r²SCAN predicts that RbSb2(C2O4)F5 (P212121) has an electrons per atom (filled shells, Rb 4p) of 6.0, a band centre from the valence band top (filled shells, Rb 4p) of -8.62 eV, an electrons per atom (filled shells, Sb 5s) of 1.7, a band centre from the valence band top (filled shells, Sb 5s) of -5.72 eV, an electrons per atom (filled shells, Sb 5p) of 1.2 and a band centre from the valence band top (filled shells, Sb 5p) of -4.16 eV.
r2SCAN+rVV10 gives orthorhombic Cs₄P₃ (Cmcm, orthorhombic) an electrons per atom (filled shells, Cs 5p) of 5.9, a band centre from the valence band top (filled shells, Cs 5p) of -10.09 eV, an electrons per atom (filled shells, P 3p) of 4.1 and a band centre from the valence band top (filled shells, P 3p) of -2.22 eV.
r²SCAN gives cubic NRhV₃ (Pm3̄m, cubic) an electrons per atom (filled shells, V 3d) of 3.8, a band centre from the Fermi level (filled shells, V 3d) of -2.14 eV, an electrons per atom (filled shells, Rh 4d) of 8.3, a band centre from the Fermi level (filled shells, Rh 4d) of -2.90 eV, an electrons per atom (filled shells, N 2p) of 4.1 and a band centre from the Fermi level (filled shells, N 2p) of -6.38 eV.
r2SCAN+rVV10 gives orthorhombic As₂SbSn₃ (Fmm2, orthorhombic) an electrons per atom (filled shells, Sn 5s) of 1.6, a band centre from the Fermi level (filled shells, Sn 5s) of -6.95 eV, an electrons per atom (filled shells, Sn 5p) of 2.2, an electrons per atom (filled shells, Sb 5s) of 1.6, a band centre from the Fermi level (filled shells, Sb 5s) of -9.43 eV and an electrons per atom (filled shells, Sb 5p) of 3.3.